We ran DFT (PBE) on rutile molybdenum dioxide (started as P21/c) and found that its calculated band-gap energy is 0.0 eV. We ran r2SCAN meta-GGA on L12 Fe3Ga (space group Pm-3m) and found that its calculated band-gap energy is 0.0 eV.